Computed values

Task: estimate the DFT-r2SCAN result for the (100) surface of Li2BaGeS4 in I-42m.
Answer: ionization potential 6.35 eV